Simulation summary

Within PBEsol ΔSCF on r2SCAN+rVV10 geometries, a surface N atom (bonded to 5 Ti, and to Zr of the adsorbate; 0.1 Å above the adsorbate-free surface's top heavy atom) beside the adsorbed product of the step ZrCp(NMe2)3 → Zr(C5H5)(NMe2)2* + NMe2* on bare TiN(100) surface (coverage 0.86 per nm²) (remark: its lab check passed, but had no case like this; the program warned about the relaxation's electronic state; the product may have lower forms) is found to have a core-level N 1s binding energy (from the Fermi level, calibrated to one measured line) of 397.71 eV and a core-level N 1s binding-energy shift (relative to the substrate's own line) of 0.27 eV.
Within PBEsol ΔSCF on r2SCAN+rVV10 geometries, a surface N atom (bonded to 2 Si, and to Ti of the adsorbate; 0.2 Å below the adsorbate-free surface's top heavy atom) beside intact adsorbed Ti(OiPr)4 on bare β-Si3N4(0001) (coverage 0.67 per nm²) (remark: its lab check passed, but had no case like this; the surface is metastable, as it has a lower form) is found to have a core-level N 1s binding energy (from the vacuum level of the adsorbate-free surface, calibrated to one measured line) of 402.65 eV and a core-level N 1s binding-energy shift (relative to the substrate's own line) of -0.16 eV.